{"formula": "monoclinic HfO2", "case": "complex of a substitutional niobium impurity at the hafnium site and a substitutional scandium impurity at the hafnium site, charge +1, spin 1/2, about C1 symmetry, nucleus: O with 3 Hf at 2.05 to 2.20 Å, 2.61 Å from the atom with the most spin", "xc": "r2SCAN on HSE06 geometries", "¹⁷O NQCC [MHz]": -2.08, "∫(ρ↑ − ρ↓) dV over the atom's Voronoi cell [electrons]": 0.101}
{"formula": "corundum (Al2O3)", "case": "substitutional iridium impurity at the aluminum site, charge -3, spin 1/2, about C1 symmetry, nucleus: O with 4 Al at 1.84 to 2.02 Å, 2.76 Å from the atom with the most spin", "xc": "r2SCAN on HSE06 geometries", "remark": "this charge is never the stable one", "¹⁷O NQCC [MHz]": 2.19, "∫(ρ↑ − ρ↓) dV over the atom's Voronoi cell [electrons]": 0.082}
{"formula": "monoclinic ZrO2", "case": "substitutional gallium impurity at the zirconium site, charge +1, spin 1, about C1 symmetry, nucleus: O with 1 Ga at 2.13 Å and 2 Zr at 2.28 to 2.36 Å, with the most spin", "xc": "r2SCAN on HSE06 geometries", "remark": "a lower, rearranged state exists", "¹⁷O NQCC [MHz]": -12.8, "∫(ρ↑ − ρ↓) dV over the atom's Voronoi cell [electrons]": 0.810}